Computed values

Task: estimate the HSE06 hybrid DFT result for Ca3B2N4 (space group I213, no. 199).
Answer: total magnetic moment per atom 0.00 μ_B/atom

Q: What does r2SCAN meta-GGA give for AlHfLi2 (space group F-43m, no. 216)?
A: The average volume per atom is 17.5 Å³ per atom.

Task: estimate the r2SCAN+rVV10 result for ZnSeO4 (space group Pnma).
Answer: ΔHf -1.08 eV/atom
In the lab, ZnSeO4 (phase not stated) shows a formation enthalpy of -664.73 kJ/mol (298.15 K, solution calorimetry).

Q: What does r2SCAN meta-GGA give for CuZrSi2 (space group P4/nmm, no. 129)?
A: The shear modulus G is 93 GPa and the E-modulus is 227 GPa.